Computed values

Crystal, Symmetry, System, Theory, Result
RhCoAl2, P4/mmm, "neutral Al-on-Rh antisite, 32-atom cell, from the pure elements", GGA-PBEsol, ΔEf 2.49 eV
hexagonal diamond Si, P63/mmc, "(11-20) surface, 7.6 Å film, hydrogen-capped", DFT-LDA, IP 5.04 eV